Computed values

Formula	Space group	Case	Method	Remark	Mean lattice thermal conductivity with one isotope of each element at 300 K by the Boltzmann equation in r2SCAN+U [W/(m K)]
Ni11O18	C2/m	temperature: 300	r²SCAN+U	without scattering by spins	31.83
Zn2Ni11O13	Immm	-	r²SCAN+U	without scattering by spins	23.95
VO(SO4)	C2	temperature: 300	r²SCAN+U	without scattering by spins	6.35